With r2SCAN+rVV10, we obtain for Ti₂Ni₃As₄ (No. 164) an energy of formation of -0.62 eV/atom.
Calculations on LaMn₃AlN₄ (No. 123) with DFT-r2SCAN yield an energy of formation of -0.71 eV/atom.
With DFT-PBEsol, we obtain for Hf2Co2H (Cmce) an energy of formation of -0.40 eV/atom.
Calculations on Y2TaO5 (P-1) with DFT-r2SCAN yield an energy of formation of -3.58 eV/atom.
Calculations on (NO₂)Zr₂(AsO₄)F₆ (No. 109) with DFT-r2SCAN yield an energy of formation of -2.47 eV/atom.
With r2SCAN+U, we obtain for NiHf₂O₆ (No. 60) an energy of formation of -2.73 eV/atom.
With DFT-r2SCAN, we obtain for Mn₂FeCo (No. 216) an energy of formation of 0.04 eV/atom.
With DFT-r2SCAN, we obtain for Ga2TaO3 (Pm) an energy of formation of -2.01 eV/atom.
Calculations on BiSc₃O₆ (No. 4) with r2SCAN+rVV10 yield an energy of formation of -3.22 eV/atom.
Calculations on Co4(CN2)N3 (P-4m2) with DFT-r2SCAN yield an energy of formation of 0.14 eV/atom.
Calculations on Ag₂IrWO₆ (No. 11) with DFT-r2SCAN yield an energy of formation of -1.16 eV/atom.
Calculations on Ta2O2N (P-6) with DFT-r2SCAN yield an energy of formation of -2.24 eV/atom.
Calculations on InGe₃N₅ (No. 4) with DFT-r2SCAN yield an energy of formation of -0.08 eV/atom.
Calculations on IrTaNbO₇ (No. 14) with r2SCAN+rVV10 yield an energy of formation of -2.40 eV/atom.
Calculations on B1 magnesium selenide (spin-restricted) with DFT-r2SCAN yield an energy of formation of -1.46 eV/atom. Experiment gives MgSe (NaCl type (B1), Fm-3m) a formation enthalpy of -272 kJ/mol (298 K).
With r2SCAN+U, we obtain for Mg₅V₃O₈ (No. 63) an energy of formation of -2.69 eV/atom.